| compound | case | method | remark | transition-state energy referenced to the reactants at infinite separation [eV] | reaction barrier from the adsorbed state [eV] |
|---|---|---|---|---|---|
| amorphous SiO2 with 4.1 OH per 100 Å² of surface | reaction O-[C4H12NSi]* + MoCl5 → O-MoCl4* + [C4H12NSi]Cl at a full inhibitor layer of bis(dimethylamino)dimethylsilane (bound by SiMe2(NMe2)2 + H* → SiC4H12N* + C2H7N; 2.1 per nm²), 1.45 nm² cell | HSE06-D3(BJ)//r2SCAN+rVV10 | not checked against measurements; one patch of a glass that a learned potential made; the slab has a lower form | 1.71 | 2.65 |